First-principles data

Task: estimate the MACE-MPA-0 (machine-learned potential) result for ordered Zn0.5Cd0.5As4 (space group P-1).
Answer: formation energy -0.02 eV/atom